According to r2SCAN+rVV10, Pca2₁ ZrO2 with Ga on 3.12% and Ta on 3.12% of the cation sites (no applied stress, random alloy modelled by one Zr30GaTaO64 SQS, single-domain, axis convention: 1 the longest axis, 3 parallel to P on the fluorite-referenced branch) (remark: not checked against measurements) has an elastic tensor component C11 of 350 GPa, an elastic tensor component C22 of 378 GPa, an elastic tensor component C33 of 376 GPa, an elastic tensor component C23 of 123 GPa, an elastic tensor component C13 of 101 GPa and an elastic tensor component C12 of 132 GPa. According to HSE06, arsenic on the gallium site in β-Ga2O3 (most stable geometry for each charge state) (remark: not checked against measurements) has a relaxation volume at charge +2, Fermi level at the top of the valence band of 1.3 Å³, a V_rel (q = +2, EF = CBM) of 16.1 Å³, a change in formation energy per unit tensile biaxial strain in the (001) plane for charge state +2 with the Fermi level at the valence band maximum of -24 meV/% and a strain derivative of the defect formation energy under uniaxial tension along [100], charge state +2, Fermi level at the VBM of -16 meV/%. According to RPBE//rev-vdW-DF2, the reaction HCO* → CO* + H* on Ni(111) has an activation energy from the adsorbed reactant of 0.22 eV. At the PBE0-D3(BJ)//ωB97X-D3(BJ) level, the gas-phase dissociative electron attachment e⁻ + SnEtCl3 → SnEtCl2⁻ + Cl (remark: not checked against measurements) shows a 0 K thermochemical limit for the reaction of 0.74 eV. At the ωB97M-V//r2SCAN+rVV10 level, a full inhibitor layer of pyridine (bound by pyridine → pyridine*) on amorphous SiO2 with 4.1×10¹⁴ OH/cm² (1.45 nm² periodic slab, molecular surface concentration 2.1 nm⁻²) (remark: r2SCAN+rVV10 missed its lab check on layers' densities and losses; one more molecule would fit; one patch of a glass that a learned potential made; the slab has a lower form; this layer may not form) shows an average ΔE of reaction per molecule of -0.92 eV and a reaction energy for re-adsorption of the most weakly bound molecule of -0.78 eV. At the rev-vdW-DF2//r2SCAN+rVV10 level, the reaction O-H* + MoO2Br2 → O-MoO2Br* + HBr on (0001) surface of β-Si3N4 with 6.0 OH and 6.0 NH groups per square nanometre (simulation cell cross-section 1.50 nm²) (remark: not checked against measurements; the slab has a lower form) shows an adsorbed-product state energy with respect to the isolated reactants of 0.01 eV, a ΔEr for non-interacting reactants going to non-interacting products of 0.20 eV and a desorption energy of the gaseous by-product of 0.19 eV. At the rev-vdW-DF2//r2SCAN+rVV10 level, the reaction C6H6N* + H2 → aniline + H* at a full inhibitor layer of aniline (bound by aniline → C6H6N* + ½ H2; 2.6 per nm²) on bare Mo(110) (1.54 nm² cell) (remark: r2SCAN+rVV10 missed its lab check on layers' densities and losses) shows an adsorbed-product state energy with respect to the isolated reactants of -0.11 eV, a ΔEr for non-interacting reactants going to non-interacting products of 2.20 eV, an overall energy change from isolated reactants to isolated products (with annealing of the surface) of 1.83 eV and a desorption energy of the gaseous by-product of 2.31 eV. According to transition-state theory on rev-vdW-DF2//r2SCAN+rVV10, the reaction O-H* + Hf(NMe2)4 → O-Hf(NMe2)3* + HNMe2 (Hf(NMe2)4 = tetrakis(dimethylamido)hafnium) at a full inhibitor layer of (dimethylamino)trimethylsilane (bound by SiMe3(NMe2) + H* → SiC3H9* + C2H7N; 3.9 per nm²), less one molecule per cell, on amorphous Ta2O5 with 4.7×10¹⁴ OH/cm² (lateral cell area 1.27 nm², under 10 Pa of gas) (remark: not checked against measurements; an unconfirmed saddle; one patch of a glass that a learned potential made; the slab has a lower form; with estimated vibrations) has an Arrhenius activation energy at 250 °C, relative to the adsorbed state of 0.40 eV, a log10 of the forward rate constant from the adsorbed state (s⁻¹) at 250 °C of 5.8, a decadic logarithm of the reverse reaction rate constant, k in s⁻¹, at 250 °C of 11.6 and a log10 of the reactive uptake coefficient at 250 °C of -9.0. According to PBEsol, the band of the antisymmetric Si-H stretch of SiH3 bonded to Si (one mode per cell) at the reacting site after the step Si2H6(g) → Si2H5* + H* (at two bonded surface atoms (bare Ge and bare Ge)) on otherwise hydrogen-covered silicon (110) face (supercell cross-section 1.3 nm²) (remark: the product may have lower forms) has a mean bond distance of the stretching bonds of 1.498 Å. At the HSE06 ΔSCF on r2SCAN+rVV10 geometries level, a surface F atom (bonded to 2 Al; 1.5 Å below the adsorbate-free surface's top heavy atom) beside reacted NF3 (split into NO (with O from the slab, with no bond to the surface) and 3 × F (on Al)) on amorphous Al2O3 with 7.2 F per nm² (coverage 0.90 per nm²) (remark: its lab check passed, but had no case like this; one small patch, and a learned potential made the glass; the surface is metastable, as it has a lower form; other products may be lower) shows a F 1s core ionization energy (relative to the vacuum level of the surface with no adsorbate, calibrated using one experimental peak) of 692.13 eV. According to r2SCAN+rVV10//rev-vdW-DF2, CH3C(C)CH3 on Al/Co-terminated CoAl(110) (remark: the same calculation in rev-vdW-DF2 missed its lab check; the slab's lower magnetic state isn't used) has an E_form using CH4 gas and H2 gas as references of 2.97 eV. According to r2SCAN+rVV10 on r2SCAN geometries, the recoil ejection of O from the surface of bare amorphous InGaZnO4 (kick along the outward normal to the O atom, which has 1 O-In and 1 O-Ga bonds to the surface and is outermost, 1.16 nm² cell at 0 K) (remark: not checked against measurements; a learned potential made the glass) has a ΔE for removal of neutral O to infinity (all atoms frozen) of 5.62 eV. At the transition-state theory on r2SCAN+rVV10 level, a single Cu adatom on 1 ML pseudomorphic Ru/Ir(111) (remark: not checked against measurements; the program warned about an electronic state; the added element's arrangement is assumed; only a scale, as the barrier is under 3 kT) shows a site-to-site jump frequency per path along the easiest direction at 400 °C of 1.9e+11 s⁻¹. At the r2SCAN ΔSCF on r2SCAN+rVV10 geometries level, a surface N atom (bonded to 2 H and N; accepting an H bond from N, donating an H bond to F; 1.1 Å above the adsorbate-free surface's top heavy atom) beside reacted F2 (split into HF (with H from the slab, with no bond to the surface) and F (on Al)) on AlN(0001) with NH2 (θ = 3/4) and NH3 (θ = 1/4) coadsorbed on separate top-layer Al atoms (surface concentration Γ = 1.00 nm⁻²) (remark: its lab check passed, but had no case like this; the slab has an unscreened polarization field; the slab's own field lowers the top's lines by roughly 0.55 eV against the substrate's; other products may be lower) shows a N 1s core ionization energy (relative to the vacuum level of the surface with no adsorbate, calibrated using one experimental peak) of 404.35 eV, a N 1s core-level shift with respect to the substrate line of 3.65 eV and a ΔBE_initial(N 1s) vs. substrate peak of 2.18 eV. According to LAK on r2SCAN geometries, β-Ga2O3 (C2/m) with W on 1.67% of the Ga sites (6.3×10²⁰ cm⁻³) (periodic array of neutral dopants, site beside 6 O, at the undoped r2SCAN lattice, site symmetry m, no spin-orbit coupling) (remark: not checked against measurements; dopant states pin the Fermi level, so the carrier count is an estimate) has a total spin moment per impurity of 2.92 μB, a spin magnetic moment at the W site of 2.26 μB and a moment carried by the atoms neighbouring tungsten of 0.12 μB. According to harmonic transition-state theory on rev-vdW-DF2, scission of chemisorbed Ru(CO)4 into adsorbed Ru(CO)3 and adsorbed CO on CsCl-type RuSi(110) with Ru/Si termination (remark: this method missed its lab check on barriers; an earlier saddle may be higher; it probably has a faster way to split; no saddle was found on the path) has a lg(k_fwd/s⁻¹) at 200 °C of 9.9, a lg(k_fwd/s⁻¹) at 300 °C of 10.6, a lg(k_fwd/s⁻¹) at 400 °C of 11.0, a log10 of the reverse rate constant in s⁻¹ at 300 °C, per site at unit coverages of 6.9 and a reactive sticking coefficient at 300 °C (log10) of 0.0.